Simulation summary

rev-vdW-DF2 run on Ti(CH3NCH2)(N(CH3)2)2Cp adsorbed on Si/Ti-terminated C54-TiSi2(131) (axes a < b < c) (remark: a bond is so stretched that an adsorbate may be little more than its pieces) finished: longest C-N bond length within the adsorbate = 1.48 Å, longest C-C bond length within the adsorbate = 1.43 Å